Calculated properties

TaN (space group P-6m2), cleavage through a sheet of B on N sites in the (10-10) plane, WC-type structure, 2.95 B per nm² or 1 per 4 primitive cells of the plane, neutral cell, cut between atomic planes 1.70 Å apart, with N outermost on one side and Ta on the other | PBEsol on rescaled r²SCAN geometries (remark: not checked against measurements; may be of another magnetic state; the clean faces are a reconstruction, which may need heat to form) | change in the relaxed work of separation per B atom (its segregation energy from the crystal to the new surface, negative if it embrittles) 0.20 eV | relative change in the relaxed work of separation (from the pure crystal's) 2.3 % | relaxed work of separation (both faces together) 4.29 J/m²